compound & symmetry & functional & result \\
\hline
Na4Cr3UO14 & P-1 & r2SCAN shifted to the HSE06 gap & onset of direct absorption at 1 per μm 3.92 eV; calculated onset above band gap 0.07 eV; onset of direct absorption at 10 per μm 4.18 eV; direct absorption at 589 nm 0.00 per μm; efficiency of an ideal solar cell 0.5 μm thick by direct absorption 0.1 % \\
YNi3B2 & P6/mmm & r²SCAN & unscreened plasma energy of free electrons 5.26 eV; least unscreened plasma energy over polarisations 4.48 eV; lowest plasmon 13.54 eV; plasmonic quality −ε1/ε2 at 633 nm 0.36; sunlight absorbed by an opaque piece 42 %; daylight through a 10 nm film 38 % \\